{"formula": "Hf(CH3O)(MeCp)2(CH3)(NH2) adsorbed on Hf/N-terminated HfN(100)", "xc": "rev-vdW-DF2", "remark": "this method missed its lab check; the program warned about an electronic state; some starts fell apart, so it may be short-lived", "formation energy (against Hf(s), CH4(g), H2O(g), NH3(g) and H2(g)) [eV]": 8.34}
{"formula": "amorphous Si₃N₄, surface groups: 4.3 NH₂/nm² + 4.3 NH/nm²", "case": "HfCl4 adsorbed on a full inhibitor layer of pivalic acid (bound by tBuCOOH + NH2* → C5H9O2* + NH3; 3.4 per nm²), less one molecule per cell,, 1.16 nm² supercell", "xc": "transition-state theory on HSE06-D3(BJ)//r2SCAN+rVV10", "remark": "not checked against measurements; one patch of a glass that a learned potential made; the slab has a lower form; with estimated vibrations", "Arrhenius activation energy of molecular desorption (250 °C) [eV]": 1.48, "log10 of the rate constant of molecular desorption in s⁻¹ (150 °C)": 1.2, "log10 of the rate constant of molecular desorption in s⁻¹ (250 °C)": 4.6, "log10 of the rate constant of molecular desorption in s⁻¹ (350 °C)": 6.9}
{"formula": "Cu(111) with one top-layer Cu atom replaced by Ta", "xc": "BEEF-vdW on rescaled rev-vdW-DF2 geometries", "remark": "the same calculation in rev-vdW-DF2 missed its lab check on pure metals", "substitution energy (Ta taken from solid Ta, Cu returned to solid Cu) [eV]": 1.85, "segregation energy (from the like site 4.1 Å deep, negative if this site is favored) [eV]": 0.59}
{"formula": "surface reaction CH₃CHNHCH₃_ads → CH₃CNHCH₃_ads + H_ads on single-crystal Rh(111)", "xc": "harmonic transition-state theory on RPBE//rev-vdW-DF2", "log10 of the forward rate constant in s⁻¹ (200 °C)": 7.2, "log10 of the forward rate constant in s⁻¹ (300 °C)": 8.2, "log10 of the forward rate constant in s⁻¹ (400 °C)": 8.8, "log10 of the backward rate constant in s⁻¹ (300 °C, per site at unit coverages)": 6.8}
{"formula": "hydrogenated amorphous SiCN with 39 atomic percent hydrogen (simulated as Si₃₆N₂₂C₂₈H₅₄)", "case": "reaction Si-C + NH3 → Si-NH2 + H-C of one molecule with one Si-C bond, 3-bond average, typical sites", "xc": "r2SCAN+rVV10", "remark": "barely checked against measurements; the glass is a bond-switching model; probably about 0.2 eV too low, to judge by coupled cluster on molecules", "transition-state energy (relative to the free gas and the empty glass) [eV]": 2.92, "activation barrier (from the molecule's lowest state beside the bond) [eV]": 3.13}
{"formula": "clean Mo(110)", "case": "reaction [C2H5O]* + Ru(EtCp)2 → EtCp* + [C2H5O]Ru(EtCp) (Ru(EtCp)2 = bis(ethylcyclopentadienyl)ruthenium) at a full inhibitor layer of ethanol (bound by EtOH → C2H5O* + ½ H2; 5.9 per nm²), supercell area 1.54 nm², p_gas = 10 Pa", "xc": "transition-state theory on r2SCAN+rVV10", "remark": "not checked against measurements; a structure isn't fully relaxed; an inhibitor lifts off the surface, over an unknown barrier; from a constrained structure, not a true saddle; the final products' energy is unknown; with estimated vibrations", "log10 of the net rate per site in s⁻¹, ignoring competing reactions (150 °C)": -56.9, "log10 of the net rate per site in s⁻¹, ignoring competing reactions (250 °C)": -46.3, "log10 of the net rate per site in s⁻¹, ignoring competing reactions (350 °C)": -39.1}
{"formula": "Hf₀.₅Zr₀.₅O₂ with the antipolar Pbca structure", "case": "-1% biaxial strain relative to the polar phase's (001) plane, lowest-energy orientation for this phase, one Hf₁₆Zr₁₆O₆₄ SQS cell", "xc": "DFT (LDA)", "remark": "not checked against measurements", "energy relative to the polar Pca21 film [meV per formula unit]": -20.7}
{"formula": "gas-phase reaction Bi(NEtMe)3 → BiH(NEtMe)2 + MeN=CHMe", "xc": "ωB97M-V//PBE0-D3(BJ)", "remark": "not checked against measurements", "activation enthalpy at 298 K (one step) [kJ/mol]": 195.2, "Gibbs energy of activation at 298 K and 1 bar (one step) [kJ/mol]": 195, "Gibbs energy of activation at 500 K and 1 bar (one step) [kJ/mol]": 195, "Gibbs energy of activation at 700 K and 1 bar (one step) [kJ/mol]": 194}